r²SCAN+rVV10 gives Ni2AgAsO6 (space group R3) a largest spin moment on one atom of 1.618 μB.

vdW-DF-cx gives the barium magnesium yttrium oxide BaMgY2O5 (space group Immm) (remark: doubtful) a hole mass (harmonic mean over directions) of 1.423 m_e.

DFT-HSE06 gives NiGeO3 (space group R-3) a lattice constant a of 4.919 Å, a lattice constant c of 13.73 Å, a density of 6.210 g/cm³, a mean distance to the nearest neighbour of 1.890 Å and a shortest distance between two atoms of 1.857 Å.

SevenNet-0 (machine-learned potential) predicts that the (0 1 0) surface plane of Hf-Zr-Rh compound Hf2Zr3Rh3 (space group Immm) (11.7 Å film) has a surface energy of 1.32 J/m2.

rev-vdW-DF2 gives Te4Bi3AsCl4 (space group Cm) (remark: doubtful: it includes the strain energy of another functional's geometry) an energy of mixing from TeAsCl and TeBiCl in the P63mc structure of 13.17 meV/atom.

TM predicts that a neutral platinum-site vacancy (V(Pt)) (next to 4 Ag and 8 Pt) in Pt-Ag compound Pt3Ag5 (space group P4/mmm) (32-atom cell) has a density of states within about 0.4 eV of the Fermi level of 0.681 states/eV per atom.

r²SCAN+SOC gives the tysonite-type BiF3 (0001) surface (3.6 Å film) a calculated smallest direct gap of 3.659 eV.

r²SCAN+D3(BJ) gives a neutral sulfur-on-selenium antisite defect (S(Se)) (site 1 of 9) in MoTa4SSe9 (space group R3m) (45-atom cell) a mean outward shift of the defect site's first shell of neighbours of -0.038 Å and a largest shift of a host atom of 0.039 Å.

DFT-r2SCAN predicts that a neutral lanthanum self-interstitial (La(i)) in La-Ag-Zn-Al compound La2Ag4ZnAl3 (space group C222) (30-atom cell, from the pure elements) has a formation energy of 2.74 eV.

DFT-r2SCAN predicts that the (100) surface of Co3Pt3Ni2 (space group Immm) (9.1 Å film) has a work function of 4.86 eV.

DFT-HSE06 predicts that the magnesium cobalt oxide MgCoO3 (space group R-3) has a largest spin moment on one atom of 0.982 μB.

PET-OMat-S (machine-learned potential) gives the (1 0 0) surface plane of Ta-Zn compound TaZn8 (space group I4/mmm) (4.1 Å film) a surface energy of 0.99 J/m2.